Simulation summary

According to a collision-limit estimate on ωB97M(2)//PBE0-D3(BJ), the gas-phase reaction Co(MeCp)(C4H6) → Co(C4H6) + MeCp (C4H6: butadiene) (remark: not checked against measurements; far from the other functionals; a ground state's spin is unsure) has a log10 of an upper bound on the high-pressure rate constant in s⁻¹ at 200 °C of -44.3, a log10 of an upper bound on the high-pressure rate constant in s⁻¹ at 300 °C of -32.8 and a log10 of an upper bound on the high-pressure rate constant in s⁻¹ at 400 °C of -24.7.
According to a collision-limit estimate on ωB97M-V//PBE0-D3(BJ), the gas-phase reaction Zr(NMe2)3(OiPr) → Zr(NMe2)3 + OiPr (remark: not checked against measurements) has a log10 of an upper bound on the high-pressure rate constant in s⁻¹ at 200 °C of -35.4, a log10 of an upper bound on the high-pressure rate constant in s⁻¹ at 300 °C of -25.9 and a log10 of an upper bound on the high-pressure rate constant in s⁻¹ at 400 °C of -19.1.
According to a collision-limit estimate on r2SCAN-D4//PBE0-D3(BJ), the gas-phase reaction GaEt3(OMe2) → GaEt3 + Me2O (remark: not checked against measurements) has a log10 of an upper bound on the high-pressure rate constant in s⁻¹ at 200 °C of 12.2.
According to a collision-limit estimate on ωB97M-V//PBE0-D3(BJ), the gas-phase reaction TeEtCl → TeCl + Et (remark: not checked against measurements; spin-orbit coupling is treated only roughly) has a log10 of an upper bound on the high-pressure rate constant in s⁻¹ at 200 °C of -4.9, a log10 of an upper bound on the high-pressure rate constant in s⁻¹ at 300 °C of -0.8 and a log10 of an upper bound on the high-pressure rate constant in s⁻¹ at 400 °C of 2.0.
At the a collision-limit estimate on ωB97M(2)//PBE0-D3(BJ) level, the gas-phase reaction Ga(CF3)Cl2 → GaCl2 + CF3 (remark: not checked against measurements) shows a log10 of an upper bound on the high-pressure rate constant in s⁻¹ at 200 °C of -12.8, a log10 of an upper bound on the high-pressure rate constant in s⁻¹ at 300 °C of -7.4 and a log10 of an upper bound on the high-pressure rate constant in s⁻¹ at 400 °C of -3.6.
At the a collision-limit estimate on CCSD(T)//PBE0-D3(BJ) level, the gas-phase reaction AlMe2Cl(CO) → AlMe2Cl + CO (remark: not checked against measurements; at the collision or kT/h limit) shows a log10 of an upper bound on the high-pressure rate constant in s⁻¹ at 200 °C of 13.0.
According to a collision-limit estimate on r2SCAN-D4//PBE0-D3(BJ), the gas-phase reaction HfCl(OiPr)3 → HfCl(OiPr)2 + OiPr (remark: not checked against measurements) has a log10 of an upper bound on the high-pressure rate constant in s⁻¹ at 200 °C of -33.3, a log10 of an upper bound on the high-pressure rate constant in s⁻¹ at 300 °C of -23.9 and a log10 of an upper bound on the high-pressure rate constant in s⁻¹ at 400 °C of -17.4.
According to a collision-limit estimate on r2SCAN-D4//PBE0-D3(BJ), the gas-phase reaction Ca(allyl)2 → Ca(allyl) + allyl (remark: not checked against measurements) has a log10 of an upper bound on the high-pressure rate constant in s⁻¹ at 200 °C of -7.5, a log10 of an upper bound on the high-pressure rate constant in s⁻¹ at 300 °C of -2.9 and a log10 of an upper bound on the high-pressure rate constant in s⁻¹ at 400 °C of 0.4.
At the a collision-limit estimate on ωB97M(2)//PBE0-D3(BJ) level, the gas-phase reaction Ba(dmamp)2 → Ba(dmamp) + dmamp (dmamp: 1-dimethylamino-2-methyl-2-propoxo) (remark: not checked against measurements) shows a log10 of an upper bound on the high-pressure rate constant in s⁻¹ at 200 °C of -25.8, a log10 of an upper bound on the high-pressure rate constant in s⁻¹ at 300 °C of -17.5 and a log10 of an upper bound on the high-pressure rate constant in s⁻¹ at 400 °C of -11.7.
According to a collision-limit estimate on CCSD(T)//PBE0-D3(BJ), the gas-phase reaction ZnCl(StBu) → ZnCl + StBu (remark: not checked against measurements) has a log10 of an upper bound on the high-pressure rate constant in s⁻¹ at 200 °C of -19.7, a log10 of an upper bound on the high-pressure rate constant in s⁻¹ at 300 °C of -13.0 and a log10 of an upper bound on the high-pressure rate constant in s⁻¹ at 400 °C of -8.3.
At the a collision-limit estimate on ωB97M(2)//PBE0-D3(BJ) level, the gas-phase reaction W(CO)5(NCMe) → W(CO)4(NCMe) + CO (NCMe: acetonitrile) (remark: not checked against measurements) shows a log10 of an upper bound on the high-pressure rate constant in s⁻¹ at 200 °C of -0.6, a log10 of an upper bound on the high-pressure rate constant in s⁻¹ at 300 °C of 2.8 and a log10 of an upper bound on the high-pressure rate constant in s⁻¹ at 400 °C of 5.3.
According to a collision-limit estimate on ωB97M-V//PBE0-D3(BJ), the gas-phase reaction SiMe3(NH2) → SiMe3 + NH2 (remark: not checked against measurements) has a log10 of an upper bound on the high-pressure rate constant in s⁻¹ at 200 °C of -32.8, a log10 of an upper bound on the high-pressure rate constant in s⁻¹ at 300 °C of -24.0 and a log10 of an upper bound on the high-pressure rate constant in s⁻¹ at 400 °C of -17.8.
At the a collision-limit estimate on ωB97M-V//PBE0-D3(BJ) level, the gas-phase reaction Ta(OH)2 → Ta(OH) + OH (remark: not checked against measurements; spin-contaminated; a ground state's spin is unsure; spin-orbit coupling is treated only roughly) shows a log10 of an upper bound on the high-pressure rate constant in s⁻¹ at 200 °C of -44.1, a log10 of an upper bound on the high-pressure rate constant in s⁻¹ at 300 °C of -33.4 and a log10 of an upper bound on the high-pressure rate constant in s⁻¹ at 400 °C of -25.9.
At the a collision-limit estimate on CCSD(T)//PBE0-D3(BJ) level, the gas-phase reaction BH2(NCO) → BH2 + NCO (remark: not checked against measurements) shows a log10 of an upper bound on the high-pressure rate constant in s⁻¹ at 200 °C of -44.9, a log10 of an upper bound on the high-pressure rate constant in s⁻¹ at 300 °C of -33.9 and a log10 of an upper bound on the high-pressure rate constant in s⁻¹ at 400 °C of -26.2.
At the a collision-limit estimate on CCSD(T)//PBE0-D3(BJ) level, the gas-phase reaction GeCl2(OH)2 → GeCl2(OH) + OH (remark: not checked against measurements) shows a log10 of an upper bound on the high-pressure rate constant in s⁻¹ at 200 °C of -28.5, a log10 of an upper bound on the high-pressure rate constant in s⁻¹ at 300 °C of -20.3 and a log10 of an upper bound on the high-pressure rate constant in s⁻¹ at 400 °C of -14.6.
According to a collision-limit estimate on PBE0-D3(BJ), the gas-phase reaction TaMe3 → TaMe2 + Me (remark: not checked against measurements; a ground state's spin is unsure) has a log10 of an upper bound on the high-pressure rate constant in s⁻¹ at 200 °C of -16.9, a log10 of an upper bound on the high-pressure rate constant in s⁻¹ at 300 °C of -10.9 and a log10 of an upper bound on the high-pressure rate constant in s⁻¹ at 400 °C of -6.7.
According to a collision-limit estimate on ωB97M(2)//PBE0-D3(BJ), the gas-phase reaction RhCp(CO)(NCMe) → RhCp(NCMe) + CO (NCMe: acetonitrile) (remark: not checked against measurements) has a log10 of an upper bound on the high-pressure rate constant in s⁻¹ at 200 °C of -6.8, a log10 of an upper bound on the high-pressure rate constant in s⁻¹ at 300 °C of -2.4 and a log10 of an upper bound on the high-pressure rate constant in s⁻¹ at 400 °C of 0.7.
According to a collision-limit estimate on ωB97M-V//PBE0-D3(BJ), the gas-phase reaction VCl3(NMe2) → VCl3 + NMe2 (remark: not checked against measurements; unsure, as CCSD(T) disagrees) has a log10 of an upper bound on the high-pressure rate constant in s⁻¹ at 200 °C of -7.8, a log10 of an upper bound on the high-pressure rate constant in s⁻¹ at 300 °C of -3.1 and a log10 of an upper bound on the high-pressure rate constant in s⁻¹ at 400 °C of 0.2.
According to a collision-limit estimate on ωB97M(2)//PBE0-D3(BJ), the gas-phase reaction SiMe3Cl → SiMe3 + Cl (remark: not checked against measurements) has a log10 of an upper bound on the high-pressure rate constant in s⁻¹ at 200 °C of -37.4, a log10 of an upper bound on the high-pressure rate constant in s⁻¹ at 300 °C of -27.9 and a log10 of an upper bound on the high-pressure rate constant in s⁻¹ at 400 °C of -21.3.
According to a collision-limit estimate on ωB97M(2)//PBE0-D3(BJ), the gas-phase reaction In(C5Me5) → In + C5Me5 (remark: not checked against measurements; spin-orbit coupling is treated only roughly) has a log10 of an upper bound on the high-pressure rate constant in s⁻¹ at 200 °C of -14.0, a log10 of an upper bound on the high-pressure rate constant in s⁻¹ at 300 °C of -8.5 and a log10 of an upper bound on the high-pressure rate constant in s⁻¹ at 400 °C of -4.6.
According to a collision-limit estimate on ωB97M-V//PBE0-D3(BJ), the gas-phase reaction NbCl4(NHtBu) → NbCl4 + NHtBu (remark: not checked against measurements) has a log10 of an upper bound on the high-pressure rate constant in s⁻¹ at 200 °C of -7.4, a log10 of an upper bound on the high-pressure rate constant in s⁻¹ at 300 °C of -2.6 and a log10 of an upper bound on the high-pressure rate constant in s⁻¹ at 400 °C of 0.7.
At the a collision-limit estimate on PBE0-D3(BJ) level, the gas-phase reaction GeCl3(NMe2) → GeCl2(NMe2) + Cl (remark: not checked against measurements) shows a log10 of an upper bound on the high-pressure rate constant in s⁻¹ at 200 °C of -22.2, a log10 of an upper bound on the high-pressure rate constant in s⁻¹ at 300 °C of -15.3 and a log10 of an upper bound on the high-pressure rate constant in s⁻¹ at 400 °C of -10.5.
According to a collision-limit estimate on ωB97M(2)//PBE0-D3(BJ), the gas-phase reaction Ru(EtCp)Me(CO)2 → RuMe(CO)2 + EtCp (remark: not checked against measurements; far from the other functionals) has a log10 of an upper bound on the high-pressure rate constant in s⁻¹ at 200 °C of -29.8, a log10 of an upper bound on the high-pressure rate constant in s⁻¹ at 300 °C of -20.8 and a log10 of an upper bound on the high-pressure rate constant in s⁻¹ at 400 °C of -14.5.
At the a collision-limit estimate on ωB97M-V//PBE0-D3(BJ) level, the gas-phase reaction GaH2(NEt2) → GaH2 + NEt2 (remark: not checked against measurements) shows a log10 of an upper bound on the high-pressure rate constant in s⁻¹ at 200 °C of -17.3, a log10 of an upper bound on the high-pressure rate constant in s⁻¹ at 300 °C of -11.0 and a log10 of an upper bound on the high-pressure rate constant in s⁻¹ at 400 °C of -6.7.
According to a collision-limit estimate on ωB97M(2)//PBE0-D3(BJ), the gas-phase reaction YCp2Br → YCp2 + Br (remark: not checked against measurements) has a log10 of an upper bound on the high-pressure rate constant in s⁻¹ at 200 °C of -34.3, a log10 of an upper bound on the high-pressure rate constant in s⁻¹ at 300 °C of -25.2 and a log10 of an upper bound on the high-pressure rate constant in s⁻¹ at 400 °C of -18.8.
According to a collision-limit estimate on ωB97M(2)//PBE0-D3(BJ), the gas-phase reaction CoCp(CO)(NMe3) → CoCp(NMe3) + CO (remark: not checked against measurements; a ground state's spin is unsure) has a log10 of an upper bound on the high-pressure rate constant in s⁻¹ at 200 °C of 3.4, a log10 of an upper bound on the high-pressure rate constant in s⁻¹ at 300 °C of 5.9 and a log10 of an upper bound on the high-pressure rate constant in s⁻¹ at 400 °C of 7.7.
At the a collision-limit estimate on r2SCAN-D4//PBE0-D3(BJ) level, the gas-phase reaction RuCpI(CO)2 → RuI(CO)2 + Cp (remark: not checked against measurements) shows a log10 of an upper bound on the high-pressure rate constant in s⁻¹ at 200 °C of -16.9, a log10 of an upper bound on the high-pressure rate constant in s⁻¹ at 300 °C of -10.2 and a log10 of an upper bound on the high-pressure rate constant in s⁻¹ at 400 °C of -5.6.
At the a collision-limit estimate on CCSD(T)//PBE0-D3(BJ) level, the gas-phase reaction TaCl2(NH2)3 → TaCl2(NH2)2 + NH2 (remark: not checked against measurements) shows a log10 of an upper bound on the high-pressure rate constant in s⁻¹ at 200 °C of -19.9, a log10 of an upper bound on the high-pressure rate constant in s⁻¹ at 300 °C of -13.1 and a log10 of an upper bound on the high-pressure rate constant in s⁻¹ at 400 °C of -8.4.
At the a collision-limit estimate on ωB97M(2)//PBE0-D3(BJ) level, the gas-phase reaction AlMe2(SiCl3) → AlMe2 + SiCl3 (remark: not checked against measurements) shows a log10 of an upper bound on the high-pressure rate constant in s⁻¹ at 200 °C of -16.6, a log10 of an upper bound on the high-pressure rate constant in s⁻¹ at 300 °C of -10.5 and a log10 of an upper bound on the high-pressure rate constant in s⁻¹ at 400 °C of -6.3.
According to a collision-limit estimate on ωB97M-V//PBE0-D3(BJ), the gas-phase reaction RhI2 → RhI + I (remark: not checked against measurements; a ground state's spin is unsure; spin-orbit coupling is treated only roughly) has a log10 of an upper bound on the high-pressure rate constant in s⁻¹ at 200 °C of -1.9, a log10 of an upper bound on the high-pressure rate constant in s⁻¹ at 300 °C of 1.2 and a log10 of an upper bound on the high-pressure rate constant in s⁻¹ at 400 °C of 3.5.
According to a collision-limit estimate on CCSD(T)//PBE0-D3(BJ), the gas-phase reaction Si(SH)4 → Si(SH)3 + SH (remark: not checked against measurements) has a log10 of an upper bound on the high-pressure rate constant in s⁻¹ at 200 °C of -21.1, a log10 of an upper bound on the high-pressure rate constant in s⁻¹ at 300 °C of -14.3 and a log10 of an upper bound on the high-pressure rate constant in s⁻¹ at 400 °C of -9.4.
According to a collision-limit estimate on ωB97M-V//PBE0-D3(BJ), the gas-phase reaction Sn(CH2Ph)Cl3 → SnCl3 + CH2Ph (remark: not checked against measurements) has a log10 of an upper bound on the high-pressure rate constant in s⁻¹ at 200 °C of -6.3, a log10 of an upper bound on the high-pressure rate constant in s⁻¹ at 300 °C of -1.7 and a log10 of an upper bound on the high-pressure rate constant in s⁻¹ at 400 °C of 1.5.